vacuum-separated HfO2 (112) slab containing 8 cation planes and constructed from the tetragonal structure (space group P42/nmc), NH3 adsorbed on both surfaces at 1 per 36 Å² each, indexed to lattice parameters 3.6, 3.6 and 5.2 Å by r2SCAN+rVV10 (remark: not checked against measurements; it may have no barrier to the lower form; only metastable) => mean bond length in cation layer 1 (counted from the surface, mean of both faces) 2.085 Å, mean bond length in cation layer 2 (counted from the surface, mean of both faces) 2.104 Å, mean bond length in cation layer 3 (counted from the surface, mean of both faces) 2.158 Å, mean bond length in cation layer 4 (counted from the surface, mean of both faces) 2.125 Å